First-principles data

Formula  Space group  Case  Method  Remark  Result  expt.
Mg2Pd3Zn (110) surface  #123  thickness t = 4.2 Å  r²SCAN  -  surface energy 1.30 J/m2  -
GeSb2Te4  #160  Pd_{Ge} center, substituted fraction x = 1/7  r²SCAN  doubtful: it includes the strain energy of another functional's geometry  substitution energy 0.30 eV  -
MnPtNi2  #119  Cu_{Mn} center, substituted fraction x = 1/8  r²SCAN  doubtful  net spin moment of the cell 7.724 μB  -
SrTiPt2Al  I-4m2  Sn substituting for Al, 1 in 5  OFR2  -  density of states within about 0.4 eV of the Fermi level 0.868 states/eV per atom  -
TiRh3  #221  Pb_{Ti} center, substituted fraction x = 1/8  PBEsol  -  density of states within about 0.4 eV of the Fermi level 0.876 states/eV per atom  -
Ba2VS4  #11  Vac_{Ba}⁰ center (11-fold site), supercell size: 28 atoms, reference: pure elements  r²SCAN+D3(BJ)-ATM  doubtful: it includes the strain energy of another functional's geometry  formation energy 4.93 eV  -
La2Zr2O5Te2  I4/mmm  -  N12  -  electron effective mass 0.89 m_e  -
La2YNi2B2N3 (100) surface  #139  thickness t = 7.3 Å  r²SCAN  -  density of states within about 0.2 eV of the Fermi level 0.452 states/eV per atom  -
Ge4SSe2Te  #6  two-dimensional structure, layer count 3  rVV10  -  cleavage energy 0.52 J/m2  -
PdAg2GaF6 (110) surface  #2  thickness t = 9.7 Å  HSE06  doubtful: the cells may differ in a second way, such as a distortion that only some of them made, so their differences needn't come from the stated change  density of states within about 0.2 eV of the Fermi level 0.182 states/eV per atom  -
MoGeSi  P4/mmm  -  PBEsol+DMFT  -  largest lasting moment of a d shell in the paramagnet 0.055 μB; largest instantaneous moment of a d shell 1.701 μB  -
Ba2Cd2As3  #12  Al_{Cd} center (site 2 of 2), substituted fraction x = 1/12  r²SCAN+SOC  -  substitution energy 0.15 eV  -
LaFe2C2 (010) surface  #70  thickness t = 8.5 Å  r²SCAN  -  density of states within about 0.2 eV of the Fermi level 0.474 states/eV per atom  -
RbCrVCl6  -  (11-20) film, about 9 Å thick, with F for the outermost Cl  HSE06  -  largest spin moment on one atom 3.091 μB  -
Zr6FeZn  C2/m  neutral Zn vacancy, 32-atom cell  PBEsol  -  density of states within about 0.4 eV of the Fermi level 0.992 states/eV per atom; spin polarisation near the Fermi level 0.21 %; net spin moment of the cell 1.003 μB; largest spin moment on one atom 0.424 μB  -
HfZrIr4Zn2  #123  -  HSE12s  doubtful  density of states within about 0.4 eV of the Fermi level 0.087 states/eV per atom  -
Ga3AlAs4 (11-20) surface  #156  thickness t = 10.0 Å  PBE0@PBE  -  computed smallest direct gap 2.739 eV  Ga0.75Al0.25As (alloy, F-43m): band gap = 1.81 eV (film, 300 K, direct, reflectivity)
Fe2Al3  #139  Al_{Fe}⁰ center, supercell of 25 atoms  r²SCAN  -  mean outward shift of the defect site's first shell of neighbours 0.136 Å; largest shift of a host atom 0.155 Å  -
Zr4PtAg  P4/mmm  neutral Pt-on-Ag antisite, 24-atom cell, from the pure elements  HSE06  doubtful: it includes the strain energy of another functional's geometry  formation energy -1.93 eV  -
Au12In3Bi  #38  -  HSE06  -  density of states within about 0.4 eV of the Fermi level 0.241 states/eV per atom  -
Ba2ZrTiO6  P4mm  neutral Zr interstitial, 30-atom cell, from the pure elements  HSE06  doubtful: it includes the strain energy of another functional's geometry  formation energy 6.49 eV  -
Ta3W2Mo (100) surface  #10  thickness t = 5.6 Å  r²SCAN+SOC  -  density of states within about 0.2 eV of the Fermi level 0.930 states/eV per atom  -
SnGe2Si2 (100) surface  #12  hydrogen-terminated film, 10.1 Å thick  HSE06  -  computed smallest direct gap 1.442 eV; surface energy relative to the bulk and H2 molecules 0.291 J/m²  -
MnPt5 (100) surface  #65  thickness t = 7.7 Å  MGGAC  -  work function 5.19 eV  -
ZrIrPtZn (100) surface  #119  thickness t = 8.2 Å  PBEsol  -  work function 4.39 eV  -
TiNiGe2 (100) surface  #129  thickness t = 5.5 Å  HSE06  -  work function 4.54 eV  -
fluorite-type AuIn2  -  Rh_{In} center, substituted fraction x = 1/16  r²SCAN  doubtful  density of states within about 0.4 eV of the Fermi level 0.394 states/eV per atom  -
In3PSb2  #164  In_{i}⁰ center, supercell of 24 atoms  HISS  -  density of states within about 0.4 eV of the Fermi level 0.339 states/eV per atom  -
Sn4SeS3  #8  -  rev-vdW-DF2  -  onset of strong absorption (10 per μm) 1.287 eV; reflectance at 589 nm 51.85 %; refractive index at 589 nm 4.625; extinction coefficient at 589 nm 2.604; refractive index at 193 nm 1.019; extinction coefficient at 193 nm 1.941  -
Co2Al3Si  #227  Pd_{Co} center, substituted fraction x = 1/8  r²SCAN  -  density of states within about 0.4 eV of the Fermi level 0.355 states/eV per atom  -
Zr5C2N3  #139  -  r²SCAN+rVV10  -  density of states within about 0.4 eV of the Fermi level 0.258 states/eV per atom  -
LaIrRhSb2 (100) surface  #129  thickness t = 4.6 Å  HSE06  -  work function 3.71 eV  -